DFT results

| formula | space group | system | theory | remark | result | observed |
|---|---|---|---|---|---|---|
| titanium(III) nitride | - | - | PW91 | - | average DOS within approximately ±0.2 eV of the Fermi level 0.428 states/eV per atom; mean carrier speed at the Fermi energy 6.977 10⁵ m/s; isotropic shear modulus μ (Hill approximation) 188.1 GPa; aggregate Young's modulus Y (VRH) 460.5 GPa; elastic constant C11 580.1 GPa; elastic constant C12 127.0 GPa | shear modulus 192 GPa (cubic), Young's modulus 450 GPa (298 K), C11 625 GPa (cubic), C12 165 GPa (cubic) |
| Li₂AuAgSn₂ | #187 | +1% isotropic strain within the (0001) plane | DFT-LDA | - | average DOS within approximately ±0.2 eV of the Fermi level 0.271 states/eV per atom; E(ε) − E(0) 2.167 meV atom⁻¹; half-trace of the in-plane stress tensor (compression negative) 1.825 GPa | - |
| HgS | P63/mmc | - | GGA-PBEsol | - | average DOS within approximately ±0.2 eV of the Fermi level 0.228 states/eV per atom; mean carrier speed at the Fermi energy 4.416 10⁵ m/s; energy relative to the P63mc (form 1) phase 208.2 meV atom⁻¹ | - |
| TaNbC2 | R-3m | - | SCAN | - | average DOS within approximately ±0.2 eV of the Fermi level 0.337 states/eV per atom; mean carrier speed at the Fermi energy 7.725 10⁵ m/s | - |
| Ga₄AsSb₂P | #6 | in the In₄AsSb₂P lattice | r²SCAN | doubtful | average DOS within approximately ±0.2 eV of the Fermi level 0.047 states/eV per atom | - |
| MoWO₅ | #107 | at 10 GPa | GGA-PBE | - | average DOS within approximately ±0.2 eV of the Fermi level 0.398 states/eV per atom | - |
| AlSbP2Br2 | P2/m | at 4 GPa | GGA-PBEsol | - | average DOS within approximately ±0.2 eV of the Fermi level 0.233 states/eV per atom | - |
| D022 VNi₃ | - | - | DFT-LDA | - | average DOS within approximately ±0.2 eV of the Fermi level 0.667 states/eV per atom; mean carrier speed at the Fermi energy 2.737 10⁵ m/s | - |
| MnFeGaAs | P21 | - | GGA-PBEsol | - | average DOS within approximately ±0.2 eV of the Fermi level 0.664 states/eV per atom; spin polarization ratio near the Fermi energy -55.73 %; largest on-site spin moment 1.946 Bohr magnetons | - |
| γ-titanium monoaluminide | #123 | - | PW91 | - | average DOS within approximately ±0.2 eV of the Fermi level 0.905 states/eV per atom; mean carrier speed at the Fermi energy 3.659 10⁵ m/s | - |
| CaIr₂ | #227 | in the SrIr₂ lattice | r²SCAN | - | average DOS within approximately ±0.2 eV of the Fermi level 0.976 states/eV per atom | - |
| MoRu | P-6m2 | -1.2% biaxial strain in the (0001) plane | GGA-PBE | - | average DOS within approximately ±0.2 eV of the Fermi level 0.855 states/eV per atom; mean carrier speed at the Fermi energy 5.345 10⁵ m/s; E(ε) − E(0) 7.845 meV atom⁻¹; half-trace of the in-plane stress tensor (compression negative) -7.540 GPa | - |
| TaCo2 | Fd-3m | -1% biaxial strain in the (111) plane | GGA-PBEsol | - | average DOS within approximately ±0.2 eV of the Fermi level 1.347 states/eV per atom; spin polarization ratio near the Fermi energy -18.20 %; largest on-site spin moment 0.343 Bohr magnetons; E(ε) − E(0) 4.850 meV atom⁻¹ | - |
| HfSnP₂I₂ | #6 | -2% isotropic strain within the (100) plane | optB88-vdW | - | average DOS within approximately ±0.2 eV of the Fermi level 0.368 states/eV per atom; E(ε) − E(0) 5.422 meV atom⁻¹; half-trace of the in-plane stress tensor (compression negative) -1.377 GPa | - |
| AgLiTa₂S₆ | #65 | at 6 GPa | rev-vdW-DF2 | - | average DOS within approximately ±0.2 eV of the Fermi level 0.208 states/eV per atom | - |
| BaCuSb | P63/mmc | at 1 GPa | SCAN | - | average DOS within approximately ±0.2 eV of the Fermi level 0.097 states/eV per atom | - |
| Ti₂Ag | #194 | - | r²SCAN | - | average DOS within approximately ±0.2 eV of the Fermi level 1.127 states/eV per atom; spin polarization ratio near the Fermi energy -7.92 %; largest on-site spin moment 1.171 Bohr magnetons | - |
| B2 CuZn | - | - | r²SCAN | - | average DOS within approximately ±0.2 eV of the Fermi level 0.239 states/eV per atom; mean carrier speed at the Fermi energy 13.50 10⁵ m/s | - |
| rock-salt TiC | Fm-3m | - | GGA-PBE | - | average DOS within approximately ±0.2 eV of the Fermi level 0.150 states/eV per atom | - |
| Ti₂CuAl | #123 | -0.5% isotropic strain within the (001) plane | DFT-LDA | - | average DOS within approximately ±0.2 eV of the Fermi level 1.002 states/eV per atom | - |
| Hf₃Zr₂N₅ | #12 | - | SCAN | - | average DOS within approximately ±0.2 eV of the Fermi level 0.319 states/eV per atom | - |
| TaMoSSe₃ | #156 | - | r²SCAN | - | average DOS within approximately ±0.2 eV of the Fermi level 0.411 states/eV per atom | - |
| PdNi3 | Cmmm | - | GGA-PBE | - | average DOS within approximately ±0.2 eV of the Fermi level 1.586 states/eV per atom; spin polarization ratio near the Fermi energy -78.88 %; largest on-site spin moment 0.762 Bohr magnetons | - |
| Ta₂Zr₃CN₄ | #38 | - | r²SCAN | - | average DOS within approximately ±0.2 eV of the Fermi level 0.425 states/eV per atom | - |
| PtNiAl2 | Pmn21 | -1% biaxial strain in the (100) plane | GGA-PBEsol | - | average DOS within approximately ±0.2 eV of the Fermi level 0.345 states/eV per atom; E(ε) − E(0) 1.806 meV atom⁻¹; half-trace of the in-plane stress tensor (compression negative) -2.237 GPa | - |
| TaNb₃As₂P₂ | #8 | -1% isotropic strain within the (001) plane | GGA-PBEsol | - | average DOS within approximately ±0.2 eV of the Fermi level 0.164 states/eV per atom; E(ε) − E(0) 3.141 meV atom⁻¹; half-trace of the in-plane stress tensor (compression negative) -2.953 GPa | - |
| Al₃Ge₂ | #127 | - | MS2 | doubtful | average DOS within approximately ±0.2 eV of the Fermi level 0.423 states/eV per atom | - |
| FeCo₂Pd | #99 | - | PW91 | - | average DOS within approximately ±0.2 eV of the Fermi level 0.855 states/eV per atom; mean carrier speed at the Fermi energy 3.346 10⁵ m/s; spin polarization ratio near the Fermi energy -63.90 %; largest on-site spin moment 2.848 Bohr magnetons | - |
| NbWMoNi | #216 | - | LAK | - | average DOS within approximately ±0.2 eV of the Fermi level 1.095 states/eV per atom; mean carrier speed at the Fermi energy 2.858 10⁵ m/s | - |
| Nb₂F | #69 | - | LAK | - | average DOS within approximately ±0.2 eV of the Fermi level 0.538 states/eV per atom; mean carrier speed at the Fermi energy 5.084 10⁵ m/s | - |
| MgCNi3 | Pm-3m | at 6 GPa | LDA (VWN) | - | average DOS within approximately ±0.2 eV of the Fermi level 0.853 states/eV per atom | - |
| Ni₄MgSi | #187 | - | GGA-PBE | - | average DOS within approximately ±0.2 eV of the Fermi level 0.623 states/eV per atom | - |